When a Ga atom (bonded to 5 O; 3.54 Å from the defect) at an O vacancy holding one H (charge -1; as H on metal; the missing O was bonded to 1 Ga and 3 Zn; nearest metals Zn at 2.0 Å, Ga at 2.0 Å, In at 2.1 Å, Zn at 2.8 Å and Ga at 2.9 Å) in a-InGaZnO4 (cooling rate 3 K/ps) is calculated with r2SCAN meta-GGA (remark: such values missed their lab check; a learned potential made the glass; metals trap two of the electrons, and in HSE06 such forms are almost never as stable as charge +1), the C_Q(⁷¹Ga) is -10.9 MHz and the EFG asymmetry parameter η is 0.23.